At the r2SCAN+rVV10 level, a film of tetragonal TeO2(101) on orthorhombic Si2N2O(010) shows a separation work of 1.68 J/m^2, a minimum atom–atom distance between film and substrate of 1.59 Å and an interfacial dipole shift of 0.07 eV.

According to r2SCAN+rVV10 with HSE06 band edges, orthorhombic RuAs2(101)/trigonal Te(10-10) has a valence band step from Te to RuAs2 of -0.31 eV and a conduction band step from Te to RuAs2 of 0.28 eV.

At the r2SCAN+rVV10 level, Pmmn Cu3Al(001) on P63/mmc SrCuAs(0001) shows a minimum atom–atom distance between film and substrate of 3.15 Å and an interfacial dipole shift of 2.47 eV.

According to r2SCAN+rVV10 with HSE06 band edges, orthorhombic BaTiO3(100)/rhombohedral AgScO2(01-12) has a valence band step from AgScO2 to BaTiO3 of -1.27 eV and a conduction band step from AgScO2 to BaTiO3 of -1.28 eV.

According to r2SCAN with HSE06 band edges, the YCo2/4H-SiC(0001) interface (remark: this method failed its lab check) has an electron barrier height of 0.89 eV and a hole barrier height of 2.24 eV.

According to HSE06+SOC, In0.25Al0.75N/GaN on GaN(10−10) (remark: this method failed a lab check: barrier for holes) has a valence band step from GaN to In0.25Al0.75N of -0.286 eV.

At the r2SCAN+rVV10 with HSE06 band edges level, the SnSe2/HfSeS vdW heterojunction (remark: this method failed a lab check: barrier for holes) shows a valence band step from SnSe2 to HfSeS of 0.368 eV.

At the r2SCAN level, the NiSi2/Si(100) interface, with segregated Mo shows a specific interface energy γi of 0.62 J/m^2.